First-principles data

formula & space group & method & E_form [eV/atom] & experimental value \\
\hline
ZnBa₂TeO₆ & Fm3̄m & r2SCAN & -2.21 & - \\
AgBaLiS₂ & P3m1 & r2SCAN+rVV10 & -1.45 & - \\
BiBr2F & Pmmn & HSE06+D3 & -1.27 & - \\
LuOI & P4/nmm & optB86b-vdW & -2.76 & - \\
double perovskite AlLiNa₂H₆ & - & r2SCAN+rVV10 & -0.31 & - \\
Ca2MgTl3 & P-3m1 & PBEsol & -0.38 & - \\
CsCl-type SnTe & - & r2SCAN+rVV10 & 0.00 & SnTe (Fm-3m): formation enthalpy = -15.04 kcal/mol \\
Rh₂LaSi & Cmcm & r2SCAN & -1.07 & - \\
Ir₆NiSc & Fm3̄m & PBEsol & -0.22 & - \\
PbThSe & P4/nmm & PBEsol & -1.09 & - \\
Ag₂RbPS₄ & I4̄2m & r2SCAN+rVV10 & -0.59 & - \\
SrCaTi2O6 & R3 & r2SCAN & -3.44 & - \\
β-AlLiH₄ & - & r2SCAN+rVV10 & -0.20 & AlLiH4 (P21/c): formation enthalpy = -116.3 kJ/mol (298.15 K) \\
Pt₂Li₅ & P4/mbm & r2SCAN+rVV10 & -0.43 & - \\
Cu₂BaLi₃Si₂ & R3̄m & r2SCAN+rVV10 & -0.28 & - \\
calcite-type InBO₃ & R3̄c & r2SCAN+rVV10 & -2.34 & - \\
ZnLa₂ & Pnma & r2SCAN & -0.24 & - \\
CsCl-type HgLu & Pm3̄m & r2SCAN & -0.52 & - \\
V₃LiN₄ & Cmmm & r2SCAN & -1.18 & - \\
AgCaSb & Pnma & r2SCAN & -0.80 & - \\
RbVTeO6 & C2 & r2SCAN & -1.87 & - \\
Cd₂HgBr₆ & C222 & r2SCAN+rVV10 & -0.80 & - \\
MgCd2P2 & P-3m1 & r2SCAN+rVV10 & -0.31 & - \\
BiAsTe₂S & P3m1 & r2SCAN+D4 & -0.14 & - \\